According to rev-vdW-DF2, decomposition of adsorbed CH2OH to adsorbed CH2 and adsorbed OH on the W(110) surface has a carbon-oxygen distance in the activated complex (bond being broken) of 1.86 Å, a rigid-slab imaginary frequency at the first-order saddle point, given as a positive number of 407 cm-1, a q_ads(TS), net Bader charge of -0.77 e and a change in forward activation energy on including zero-point energy of -0.08 eV.
At the rev-vdW-DF2 level, the reaction CH3C(O)2CHC(CH3)O* → acac* + O* on Ru(10-15) (acac: acetylacetonate) shows a carbon-oxygen distance in the activated complex (bond being broken) of 1.90 Å, a rigid-slab imaginary frequency at the first-order saddle point, given as a positive number of 292 cm-1, a q_ads(TS), net Bader charge of -1.49 e and a change in forward activation energy on including zero-point energy of -0.07 eV.
At the rev-vdW-DF2 level, decomposition of adsorbed CHOH to adsorbed CH and adsorbed OH on the Mo(110) surface shows a carbon-oxygen distance in the activated complex (bond being broken) of 1.76 Å, a rigid-slab imaginary frequency at the first-order saddle point, given as a positive number of 445 cm-1, a q_ads(TS), net Bader charge of -0.96 e and a change in forward activation energy on including zero-point energy of -0.05 eV.
At the rev-vdW-DF2 level, the formation of surface-bound EtCp and one O adatom from the adsorbed ring species cyclo[C(CH2CH3)(O)CHCHCHCH] on Rh(211) shows a carbon-oxygen distance in the activated complex (bond being broken) of 1.93 Å, a rigid-slab imaginary frequency at the first-order saddle point, given as a positive number of 302 cm-1, a q_ads(TS), net Bader charge of -0.67 e and a change in forward activation energy on including zero-point energy of -0.04 eV.
According to rev-vdW-DF2, O atom transfer from adsorbed CH3O to the Al-terminated θ-CuAl2(001) surface, leaving CH3* has a carbon-oxygen distance in the activated complex (bond being broken) of 2.13 Å, a rigid-slab imaginary frequency at the first-order saddle point, given as a positive number of 403 cm-1, a q_ads(TS), net Bader charge of -1.43 e and a change in forward activation energy on including zero-point energy of -0.14 eV.
At the rev-vdW-DF2 level, the surface reaction HCO_ads → CH_ads + O_ads on single-crystal Ir(111) shows a carbon-oxygen distance in the activated complex (bond being broken) of 1.88 Å, a rigid-slab imaginary frequency at the first-order saddle point, given as a positive number of 525 cm-1, a q_ads(TS), net Bader charge of -0.77 e and a change in forward activation energy on including zero-point energy of -0.07 eV.
At the rev-vdW-DF2 level, the surface reaction CH3NCH2O_ads → CH3NCH2_ads + O_ads on single-crystal Cu(111) shows a carbon-oxygen distance in the activated complex (bond being broken) of 1.74 Å, a rigid-slab imaginary frequency at the first-order saddle point, given as a positive number of 354 cm-1, a q_ads(TS), net Bader charge of -0.97 e and a change in forward activation energy on including zero-point energy of -0.07 eV.
According to rev-vdW-DF2, *COOH → *CO + *OH on the Si-terminated (10-12) facet of NbSi2 (remark: the surface itself rearranges) has a carbon-oxygen distance in the activated complex (bond being broken) of 1.68 Å, a rigid-slab imaginary frequency at the first-order saddle point, given as a positive number of 239 cm-1, a q_ads(TS), net Bader charge of -0.76 e and a change in forward activation energy on including zero-point energy of -0.08 eV.
At the rev-vdW-DF2 level, COH* → OH* + C* on Al-terminated γ-TiAl(110) shows a carbon-oxygen distance in the activated complex (bond being broken) of 1.77 Å, a rigid-slab imaginary frequency at the first-order saddle point, given as a positive number of 295 cm-1, a q_ads(TS), net Bader charge of -2.24 e and a change in forward activation energy on including zero-point energy of -0.03 eV.
According to rev-vdW-DF2, HCO* → CH* + O* on the Si-terminated (10-11) surface of hexagonal MoSi2 has a carbon-oxygen distance in the activated complex (bond being broken) of 2.06 Å, a rigid-slab imaginary frequency at the first-order saddle point, given as a positive number of 234 cm-1, a q_ads(TS), net Bader charge of -2.34 e and a change in forward activation energy on including zero-point energy of -0.05 eV.
At the rev-vdW-DF2 level, COOH* → CO* + OH* on TaN(10-11) (ε phase, N-term.) shows a carbon-oxygen distance in the activated complex (bond being broken) of 2.00 Å, a rigid-slab imaginary frequency at the first-order saddle point, given as a positive number of 309 cm-1, a q_ads(TS), net Bader charge of -1.47 e and a change in forward activation energy on including zero-point energy of -0.08 eV.
According to rev-vdW-DF2, *COOH → *CO + *OH on the Al-terminated (100) facet of RuAl has a carbon-oxygen distance in the activated complex (bond being broken) of 1.77 Å, a rigid-slab imaginary frequency at the first-order saddle point, given as a positive number of 125 cm-1, a q_ads(TS), net Bader charge of -1.96 e and a change in forward activation energy on including zero-point energy of -0.08 eV.
According to rev-vdW-DF2, bond scission in CH3OH* giving CH3* and OH* on C49-TiSi2(021) terminated by Si atoms (lattice constants a < c < b) (remark: a structure isn't fully relaxed; a lower path, on which other bonds change too, may exist) has a carbon-oxygen distance in the activated complex (bond being broken) of 2.17 Å, a rigid-slab imaginary frequency at the first-order saddle point, given as a positive number of 176 cm-1, a q_ads(TS), net Bader charge of -0.60 e and a change in forward activation energy on including zero-point energy of -0.15 eV.
At the rev-vdW-DF2 level, COH(ads) → OH(ads) + C(ads) on mixed-terminated (Al/Ir) IrAl(110) shows a carbon-oxygen distance in the activated complex (bond being broken) of 1.92 Å, a rigid-slab imaginary frequency at the first-order saddle point, given as a positive number of 219 cm-1, a q_ads(TS), net Bader charge of -1.05 e and a change in forward activation energy on including zero-point energy of -0.06 eV.
At the rev-vdW-DF2 level, CH2C(O)CHC(CH2)O* ⟶ CH2CCHC(CH2)O* + O* at the Si-terminated (011) facet of PtSi (lattice constants b < a < c) (remark: the barrier may be too low, as DFT didn't follow the whole path) shows a carbon-oxygen distance in the activated complex (bond being broken) of 2.30 Å, a rigid-slab imaginary frequency at the first-order saddle point, given as a positive number of 189 cm-1, a q_ads(TS), net Bader charge of -2.17 e and a change in forward activation energy on including zero-point energy of -0.12 eV.
According to rev-vdW-DF2, CO(ads) → C(ads) + O(ads) over Si-terminated CoSi2 (111) (remark: the surface itself rearranges; a much lower path may exist) has a carbon-oxygen distance in the activated complex (bond being broken) of 1.89 Å, a rigid-slab imaginary frequency at the first-order saddle point, given as a positive number of 355 cm-1, a q_ads(TS), net Bader charge of -2.63 e and a change in forward activation energy on including zero-point energy of -0.05 eV.
At the rev-vdW-DF2 level, the reaction COOH* → CO* + OH* on Al/Co-terminated CoAl(110) shows a carbon-oxygen distance in the activated complex (bond being broken) of 1.72 Å, a rigid-slab imaginary frequency at the first-order saddle point, given as a positive number of 261 cm-1, a q_ads(TS), net Bader charge of -1.12 e and a change in forward activation energy on including zero-point energy of -0.08 eV.
According to rev-vdW-DF2, CO_ad → C_ad + O_ad on Al/Rh-terminated RhAl(110) has a carbon-oxygen distance in the activated complex (bond being broken) of 1.78 Å, a rigid-slab imaginary frequency at the first-order saddle point, given as a positive number of 474 cm-1, a q_ads(TS), net Bader charge of -1.51 e and a change in forward activation energy on including zero-point energy of -0.08 eV.
At the rev-vdW-DF2 level, the dissociation of adsorbed CH2OH to adsorbed CH2 and OH on Sc/Si-terminated ScSi(010) (c < a < b setting) shows a carbon-oxygen distance in the activated complex (bond being broken) of 2.06 Å, a rigid-slab imaginary frequency at the first-order saddle point, given as a positive number of 405 cm-1, a q_ads(TS), net Bader charge of -0.98 e and a change in forward activation energy on including zero-point energy of -0.10 eV.
According to rev-vdW-DF2, the reaction HCO* → CH* + O* on Si-terminated IrSi(011) (axes b < a < c) has a carbon-oxygen distance in the activated complex (bond being broken) of 2.22 Å, a rigid-slab imaginary frequency at the first-order saddle point, given as a positive number of 230 cm-1, a q_ads(TS), net Bader charge of -1.37 e and a change in forward activation energy on including zero-point energy of -0.08 eV.
At the rev-vdW-DF2 level, the NiSi(010) surface step CH2CCHC(CH2)O(ad) → CH2CCHCCH2(ad) + O(ad) (Ni/Si-terminated, cell edges b < a < c) shows a carbon-oxygen distance in the activated complex (bond being broken) of 1.92 Å, a rigid-slab imaginary frequency at the first-order saddle point, given as a positive number of 407 cm-1, a q_ads(TS), net Bader charge of -2.65 e and a change in forward activation energy on including zero-point energy of -0.09 eV.
At the rev-vdW-DF2 level, CO(ads) → C(ads) + O(ads) over Si-terminated Mo5Si3 (110) (remark: the surface itself rearranges; a much lower path may exist) shows a carbon-oxygen distance in the activated complex (bond being broken) of 1.76 Å, a rigid-slab imaginary frequency at the first-order saddle point, given as a positive number of 407 cm-1, a q_ads(TS), net Bader charge of -2.21 e and a change in forward activation energy on including zero-point energy of -0.05 eV.
At the rev-vdW-DF2 level, CO_ad → C_ad + O_ad on Co/Si-terminated CoSi(100) shows a carbon-oxygen distance in the activated complex (bond being broken) of 1.86 Å, a rigid-slab imaginary frequency at the first-order saddle point, given as a positive number of 394 cm-1, a q_ads(TS), net Bader charge of -1.78 e and a change in forward activation energy on including zero-point energy of -0.08 eV.
At the rev-vdW-DF2 level, the reaction HCO* → CH* + O* on Si-terminated TaSi2(10-12) shows a carbon-oxygen distance in the activated complex (bond being broken) of 1.89 Å, a rigid-slab imaginary frequency at the first-order saddle point, given as a positive number of 419 cm-1, a q_ads(TS), net Bader charge of -2.14 e and a change in forward activation energy on including zero-point energy of -0.05 eV.
According to rev-vdW-DF2, the formation of surface-bound EtCp and one O adatom from the adsorbed ring species cyclo[C(CH2CH3)(O)CHCHCHCH] on Co(0001) has a carbon-oxygen distance in the activated complex (bond being broken) of 1.86 Å, a rigid-slab imaginary frequency at the first-order saddle point, given as a positive number of 370 cm-1, a q_ads(TS), net Bader charge of -1.10 e and a change in forward activation energy on including zero-point energy of -0.04 eV.
According to rev-vdW-DF2, *CHOH → *CH + *OH on the Al-terminated (110) facet of Al3Ta has a carbon-oxygen distance in the activated complex (bond being broken) of 1.82 Å, a rigid-slab imaginary frequency at the first-order saddle point, given as a positive number of 295 cm-1, a q_ads(TS), net Bader charge of -1.68 e and a change in forward activation energy on including zero-point energy of -0.04 eV.
According to rev-vdW-DF2, *CH3OH → *CH3 + *OH on the Al-terminated (110) facet of Al3Ti has a carbon-oxygen distance in the activated complex (bond being broken) of 1.97 Å, a rigid-slab imaginary frequency at the first-order saddle point, given as a positive number of 545 cm-1, a q_ads(TS), net Bader charge of -0.58 e and a change in forward activation energy on including zero-point energy of -0.14 eV.